crystal	symmetry	case	method	result
BiBaLiS3	Pnma	-	r²SCAN	mean Bader basin volume (Li) 3.5 Å³; mean Bader basin volume (Ba) 27.1 Å³; mean Bader basin volume (Bi) 21.7 Å³; mean Bader basin volume (S) 32.0 Å³
UMg2K3S6	C2/m	-	r²SCAN	site moments (U) 1.21 μB
Sc2TmCs3Te6	C2/m	-	r2SCAN+rVV10	volume 36 Å³ per atom
Ga4Pt6Y	P-6m2	-	r²SCAN	mean Bader charge (Y) 1.87 e; mean Bader charge (Pt) -0.78 e; mean Bader charge (Ga) 0.71 e
Y5LiS8	I-4	-	r2SCAN with spin–orbit coupling	valence split off energy 0.12 eV; valence spin splitting 0.00 meV; conduction spin splitting 0.00 meV
Ag5Pt3Ba16	Cm	-	r²SCAN	mean Bader basin volume (Ba) 48.6 Å³; mean Bader basin volume (Pt) 46.8 Å³; mean Bader basin volume (Ag) 54.1 Å³
IrMn3Si	P213	-	r²SCAN	log moment slope with log volume 0.71; hydrostatic bulk modulus 145 GPa
SnCuAsS4	Imma	tin-119 Mössbauer spectra	r²SCAN	isomer shift against CaSnO3 or SnO2 (Sn) 1.31 mm/s; quadrupole splitting (Sn) 0.30 mm/s; field gradient Vzz (Sn) -3.57 ×10²¹ V/m²; field gradient's asymmetry (Sn) 0.28
Fe2CaAsP	I4mm	-	r²SCAN	field gradient Vzz (As) -3.12 ×10²¹ V/m²; field gradient's asymmetry (As) 0.57; quadrupole coupling size (As) 23.4 MHz; highest NQR line (As) 12.3 MHz; field gradient Vzz (P) -0.79 ×10²¹ V/m²; field gradient's asymmetry (P) 0.79
ZnCaOSe	Pnma	-	r²SCAN	field gradient Vzz (Ca) -3.83 ×10²¹ V/m²; field gradient's asymmetry (Ca) 0.52; quadrupole coupling size (Ca) 3.78 MHz; highest NQR line (Ca) 0.787 MHz; field gradient Vzz (Zn) -6.77 ×10²¹ V/m²; field gradient's asymmetry (Zn) 0.44
Tl2SiTe3	P-1	-	r2SCAN+rVV10	energy above hull 22 meV/atom; cohesive energy 3.08 eV/atom; density 6.70 g/cm³; formation energy with spin-orbit coupling -0.196 eV/atom
Zn3AuLa2	Pmm2	-	r²SCAN	interband ε2 (0.5 eV) 96; interband ε2 (0.75 eV) 55; interband ε2 (1 eV) 38; interband ε2 (1.25 eV) 29; interband ε2 (1.5 eV) 22; interband ε2 (2 eV) 13
Po2Se3S	C2/m	-	r2SCAN+rVV10	computed least direct gap with spin-orbit coupling 0.16 eV
SrLaPd4Si4	P4/mmm	-	r²SCAN	nearest neighbours (Si–Si) 2.43 Å; nearest neighbours (Pd–Si) 2.48 Å; nearest neighbours (La–Si) 3.28 Å; nearest neighbours (Sr–Pd) 3.29 Å
Co2NbMg	Fm-3m	-	r2SCAN with spin–orbit coupling	orbital moments (spins along c, Co) 0.050 μB; orbital moments (spins along a, Co) 0.050 μB
Al3Ag4Mg	C2/m	-	r²SCAN	unscreened plasma energy of free electrons 5.82 eV; least unscreened plasma energy over polarisations 4.74 eV; lowest plasmon 11.99 eV; plasmonic quality −ε1/ε2 at 633 nm 0.30; sunlight absorbed by an opaque piece 30 %; daylight through a 10 nm film 14 %
HfTlRbSe3	P21/m	-	r2SCAN+rVV10	electrons per atom (filled shells, Se 4p) 4.7; band centre from the valence band top (filled shells, Se 4p) -2.33 eV
Li4P2O8·4H2O	P21/c	-	r²SCAN	shear modulus 21.1 GPa; Young's modulus 54.2 GPa; Poisson ratio 0.28; density 1.98 g/cm³; hydrostatic bulk modulus 40.9 GPa; universal anisotropy index 0.19
skutterudite Fe4CaP12	-	-	r²SCAN	log moment slope with log volume 4.03; hydrostatic bulk modulus 152 GPa
GaBi2Se4Cl	C2/m	-	r2SCAN+rVV10	electrons per atom (filled shells, Bi 6s) 1.9; band centre from the valence band top (filled shells, Bi 6s) -10.00 eV; electrons per atom (filled shells, Bi 6p) 2.2; electrons per atom (filled shells, Ga 4s) 1.1; band centre from the valence band top (filled shells, Ga 4s) -6.64 eV; electrons per atom (filled shells, Ga 4p) 1.8
NaMoH2F8	Cccm	-	r2SCAN+U	formation energy -2.4 eV per atom
InLi4Br5	P3m1	-	r2SCAN+rVV10	electrons per atom (filled shells, In 5s) 1.8; band centre from the valence band top (filled shells, In 5s) -2.89 eV; electrons per atom (filled shells, In 5p) 0.9; electrons per atom (filled shells, Br 4p) 5.7; band centre from the valence band top (filled shells, Br 4p) -2.23 eV
InAu6Mn	P4/mmm	-	r²SCAN	plasma frequency 5.87 eV; rms Fermi velocity 8.25 ×10⁵ m/s; resistivity times mean free path 12.4 ×10⁻¹⁶ Ω m²; lowest plasma frequency 5.62 eV; highest plasma frequency 5.99 eV; resistivity times mean free path along best axis 12.1 ×10⁻¹⁶ Ω m²
In3SeF7	P3m1	-	r2SCAN+rVV10	electron density of states mass 0.55 m_e; effective density of conduction states at 300 K 1e+19 per cm³; distance to the next conduction band 2.59 eV; hole mass 4.1 m_e; hole density of states mass 11 m_e; effective density of valence states at 300 K 9.2e+20 per cm³